* NbIr in P4/mmm, Ag substituting for Ir, 1 in 16: r2SCAN density of states within about 0.4 eV of the Fermi energy 0.734 states/eV per atom
* ZnIr₃La₂Ge₄ in No. 21: PBEsol density of states within about 0.4 eV of the Fermi energy 0.598 states/eV per atom
* MgMnP in P4/nmm, Ag substituting for Mg, 1 in 8: r2SCAN density of states within about 0.4 eV of the Fermi energy 0.378 states/eV per atom, degree of spin polarisation around EF 22.86 %, total magnetic moment per cell 18.35 Bohr magnetons, highest spin moment of any atom 2.541 Bohr magnetons
* Ni₃TiSi₄ in No. 6, neutral V_Ti, supercell of 32 atoms: mBEEF density of states within about 0.4 eV of the Fermi energy 0.477 states/eV per atom